According to r2SCAN+rVV10, KGdO2 [R-3m] has a bulk modulus of 88 GPa.

According to DFT (r2SCAN), Ta2NbWCo2 [Fmm2, No. 42] has a bulk modulus of 249 GPa.

At the DFT (r2SCAN) level, Ti5Ge3 [P63/mcm, No. 193] shows a bulk modulus of 139 GPa.

At the DFT-PBE level, PrIrSi3 [I4mm, No. 107] shows a bulk modulus of 126 GPa.

At the r2SCAN+rVV10 level, RbScF4 [P21/m, No. 11] shows a bulk modulus of 31 GPa.

At the r2SCAN+U level, UBO4 [I41/amd, No. 141] shows a bulk modulus of 230 GPa.

At the DFT (r2SCAN) level, GdHg3 [Pm-3m, No. 221] shows a bulk modulus of 61 GPa.

At the DFT-PBE level, Mg2Ag5Ga3 [R-3m] shows a bulk modulus of 62 GPa.